DFT results

Calculations on the initial uptake of Mo(CO)6 after the inhibitor butanoic acid (100 Pa; a layer with a one-molecule gap in each cell wherever it stays) on bare Mo(110) surface versus an amorphous Si3N4 surface with 4.3 NH2 per nm² and 4.3 NH per nm² (precursor partial pressure 10 Pa) with transition-state theory on rev-vdW-DF2//r2SCAN+rVV10 (no better than guessing on published processes) (remark: this method missed its lab check on sticking probabilities; first steps on ideal surfaces, not a film's selectivity; one patch of a glass that a learned potential made; the limits are for a further step that takes 1 s or no time; the slab has a lower form; this approach missed its lab check on selectivity; uptake on Mo(110) is rough) yield a lower limit of log_10[R_uptake(Mo(110))/R_uptake(Si3N4)] at 150 °C of 9.3, a lower limit of log_10[R_uptake(Mo(110))/R_uptake(Si3N4)] at 250 °C of 4.7, an upper end of the range of log10(rate on Mo(110) / rate on Si3N4) for uptake at 150 °C of 14.6 and an upper end of the range of log10(rate on Mo(110) / rate on Si3N4) for uptake at 250 °C of 11.2.